With r2SCAN+D3(BJ), we obtain for a (110) slab of Ti₂Pd₂GaBi (space group I4̄2d, #122) (8.6 Å film) an EA of 4.0 eV.
Calculations on a neutral Ca vacancy in Ca3LaY3Te8 (space group R-3m) (30-atom cell, from the pure elements) with DFT-PBEsol yield an energy of formation of 2.0 eV.